{"compound": "clean Cu(111)", "system": "reaction Ru(chd)(CO)3 → Ru(chd)(CO)2* + CO* (Ru(chd)(CO)3 = tricarbonyl(1,3-cyclohexadiene)ruthenium) at a full inhibitor layer of 3-hexyne (bound by hexyne → C6H9* + ½ H2; 2.7 per nm²), 1.48 nm² cell, gas at 10 Pa", "method": "transition-state theory on rev-vdW-DF2//r2SCAN+rVV10", "remark": "not checked against measurements; with estimated vibrations", "activation energy of the reaction from the adsorbed state, from the local Arrhenius slope at 250 °C [eV]": 1.52, "base-10 logarithm of the unimolecular rate constant from the adsorbed state in s⁻¹ at 250 °C": -2.1, "log kb (base 10, backward reaction, s⁻¹) at 250 °C": 4.5, "log10 of forward reaction events per site per second at 250 °C, disregarding the reverse reaction": -13.3}